First-principles data

Q: What does r2SCAN meta-GGA give for a neutral B vacancy in Ti2Ir6B (Fm-3m) (36-atom cell, from the pure elements)?
A: The E_f is 0.2 eV.

Task: estimate the DFT-LDA result for the point defect V_{Sn}[0] (site 3 of 3) in HgSn5Se6 (#12) (36-atom cell, from the pure elements).
Answer: E_f 0.7 eV

Q: What does DFT (PBEsol) give for the point defect V_{O}[0] (site 4 of 4) in HZn2BO4 (#4) (32-atom cell, from the pure elements)?
A: The E_f is 5.0 eV.

Task: estimate the r2SCAN meta-GGA result for the point defect Ni_{Ge}[0] in Ni2SrGe (#194) (32-atom cell, from the pure elements).
Answer: E_f 1.7 eV